Computed values

r2SCAN ΔSCF on r2SCAN+rVV10 geometries run on clean In2O3(111) (bixbyite, space group Ia-3), surface In atom (bonded to 5 O, and to F of the adsorbate; 1.2 Å below the adsorbate-free surface's top heavy atom; one of 4 alike) beside reacted ClF3 (split into ClF2 (on In and O) and F (on In)), coverage 0.56 per nm² (remark: its lab check passed, but had no case like this; other products may be lower) finished: E_B(In 3d5/2) − E_B(substrate In 3d5/2) = 0.12 eV, initial-state contribution to the In 3d5/2 core-level shift relative to the substrate peak = -0.07 eV, final-state contribution to the In 3d5/2 core-level shift relative to the substrate peak = 0.19 eV